[GGA-PBEsol] cubic nickel monoaluminide (NiAl) (space group Pm-3m), in tension along [100], other stresses relaxed: tensile Cauchy stress σ at a strain of 30% = 19.8 GPa, tensile Cauchy stress σ at a strain of 32.5% = 23.0 GPa, tensile Cauchy stress σ at a strain of 35% = 26.2 GPa, tensile Cauchy stress σ at a strain of 37.5% = 29.3 GPa
[r²SCAN] am-InGaZnO4, O atom (bonded to 1 In, 1 Ga and 2 Zn; 3.32 Å from the defect) at an O vacancy (charge 0; the missing O was bonded to 1 In and 3 Zn; nearest metals Zn at 1.6 Å, In at 1.7 Å, Zn at 1.8 Å, Zn at 2.8 Å and Zn at 3.3 Å) (remark: such values missed their lab check; a learned potential made the glass; includes a lasting rearrangement of the glass): NQCC C_Q for ¹⁷O = -2.25 MHz, quadrupolar asymmetry parameter ηQ = 0.78
[r2SCAN+rVV10 with HSE06 band edges] zinc-blende indium monophosphide, Ni on the In site (remark: this method missed its lab check on levels): zero-phonon transition energy for electron capture by the q = 0 defect = 0.81 eV, lattice relaxation energy for electron capture by the 0 charge state = 0.20 eV, average phonon energy for electron capture in charge state 0 = 26 meV, S (Huang–Rhys, lower bound) for e⁻ capture at q = 0 = 7.7, classical barrier for nonradiative electron capture in the 0 charge state = 0.45 eV, PL FWHM (300 K, electron capture, initial charge 0) = 0.25 eV
[harmonic transition-state theory on optB88-vdW//rev-vdW-DF2] H-transfer step from adsorbed C2H6 to the Cu(111) surface, C2H6* → C2H5* + H* (remark: the same calculation in rev-vdW-DF2 missed its lab check on barriers): decadic logarithm of the forward rate coefficient in s⁻¹ at 200 °C = -3.6, decadic logarithm of the forward rate coefficient in s⁻¹ at 300 °C = -1.0, decadic logarithm of the forward rate coefficient in s⁻¹ at 400 °C = 0.8, lg(k_rev/s⁻¹) at 300 °C, site-normalised, unit coverages = 8.4, log10 of the fraction of gas-phase collisions with the surface that lead to reaction at 300 °C = -12.5
[rev-vdW-DF2] HCHO on unpassivated RuAl(110), coverage 1.00 per nm², intact: shortest C-Ru bond length between adsorbate and surface = 2.15 angstrom
[HSE] polar orthorhombic (Pca21) ZrO2 with 12.5% Ce on the cation sites, the dopants filling adjacent cation planes in turn, normal to the b axis, stress-free, Zr28Ce4O64 cell, single domain, axis 1 the long one and 3 along the polarization as counted from fluorite (remark: not checked against measurements): C44 = 80 GPa, C55 = 70 GPa, C66 = 104 GPa
[r²SCAN] Nb/N co-doped o-HfO2 (nonpolar Pbcn, Nb on 3.12% of cation sites, N on 1.56% of anion sites), stress-free, one quasi-random Hf31NbO63N cell (remark: not checked against measurements): ΔE relative to the polar Pca2_1 phase = 14.7 meV per formula unit
[GGA-PBEsol] polar orthorhombic ZrO2 (space group Pca2_1) with 3.12% of the cations replaced by Sr and 3.12% by W, stress-free, one quasi-random Zr30SrWO64 cell, single domain, axis 1 the long one and 3 along the polarization as counted from fluorite (remark: not checked against measurements): piezoelectric coefficient e33 = -1.71 C/m², piezoelectric coefficient e31 = -2.06 C/m², piezoelectric coefficient e32 = -1.84 C/m², piezoelectric coefficient e15 = -0.29 C/m², piezoelectric coefficient e24 = 0.81 C/m²
[r2SCAN on r2SCAN+rVV10 geometries] a-SiO2 with CH3 bonded to surface Si at 4.1 groups/nm², reacted hexafluorobutadiene (split into C5H3F5 (with CH3 from the slab, with no bond to the surface) and F (on Si)), coverage 0.69 per nm² (remark: one small patch, and a learned potential made the glass; other products may be lower): E_vac(with adsorbate) − E_vac(without adsorbate) = 0.13 eV
[ωB97X-D3(BJ)] gaseous SiBr(NMe2), name: bromo(dimethylamido)silicon: zero-point vibrational energy (ZPVE) = 2.315 eV
[B2GP-PLYP-D3(BJ)//ωB97X-D3(BJ)] the gas-phase dissociation SeF4 → SeF3 + F (remark: not checked against measurements): bond dissociation energy D_0 = 3.79 eV
[rev-vdW-DF2//r2SCAN+rVV10] amorphous HfO2 with 6.7 × 10¹⁴ F atoms/cm², reaction aniline → NHPh* + H* (by N-H scission), 1.19 nm² cell (remark: r2SCAN+rVV10 missed its lab check on barriers; one patch of a glass that a learned potential made; the slab has a lower form): transition-state level, with the zero of energy at the separated reactants = -0.10 eV